Formula; Case; Method; Remark; Result
Si dangling bond (backed by three C) with added NH2 near the interface of SiO2 on the polar faces of 4H-SiC (model 3); 0.7 Å deep in 4H-SiC, interface 1, Si-face (0001) 4H-SiC/SiO2; HISS; "one site in one model; the site was built around H, so may be tight; a lower structure may be missing; its depth differs with its charge; not checked against measurements"; "binding energy (positive if bound) relative to a free NH2 radical (charge 0 before and after) 4.52 eV; binding energy (positive if bound) relative to a free NH2 radical (Fermi level at the VBM of 4H-SiC) 2.70 eV; binding energy (positive if bound) relative to a free NH2 radical (Fermi level at mid-gap of 4H-SiC) 4.52 eV; binding energy (positive if bound) relative to a free NH2 radical (Fermi level at the CBM of 4H-SiC) 4.16 eV"
As dangling bond (backed by two Ga and one Al) with added NH2 near the interface of Al2O3 on As-terminated GaAs(001); bottom As-terminated (001) GaAs/Al2O3 interface #2, site 1.0 Å into GaAs; HISS; "one site in one model; the site was built around H, so may be tight; a lower structure may be missing; the passivant also bonds to other atoms; includes a wider rearrangement of the stack; not checked against measurements"; binding energy (positive if bound) relative to a free NH2 radical (charge +1 before and after) 0.18 eV
Si dangling bond (backed by two Si and one O) with added NH2 near the interface of SiO2 on Si0.75Ge0.25(001) strained to Si; 0.8 angstroms inside the Si0.75Ge0.25 from interface 2; HSE; "one site in one model; the site was built around H, so may be tight; a lower structure may be missing; its depth differs with its charge; not checked against measurements"; "binding energy (positive if bound) relative to a free NH2 radical (charge 0 before and after) 3.03 eV; binding energy (positive if bound) relative to a free NH2 radical (Fermi level at the VBM of Si0.75Ge0.25) 2.72 eV; binding energy (positive if bound) relative to a free NH2 radical (Fermi level at mid-gap of Si0.75Ge0.25) 3.03 eV; binding energy (positive if bound) relative to a free NH2 radical (Fermi level at the CBM of Si0.75Ge0.25) 3.03 eV"